Calculated properties

BiAsSe3 (R3m), Se-site vacancy (V_Se), on the 3a site, fractional coordinates 0, 0, 0.82
functional: DD-RSH-CAM
remark: further charges may be stable
trap level Et − Ev (+/2+): 0.68 eV
trap depth Ec − Et (+/2+): 0.00 eV
trap level Et − Ev (0/+): 0.68 eV
trap depth Ec − Et (0/+): 0.00 eV

4H-SiC (P63mc), Ga on Si's site next to S on C's site
functional: HSE06
binding energy for (Ga_Si-S_C)^{+} from Ga_Si^{-} + S_C^{2+} (energy released on pairing): 1.38 eV
binding energy for (Ga_Si-S_C)^{0} from Ga_Si^{-} + S_C^{+} (energy released on pairing): 0.98 eV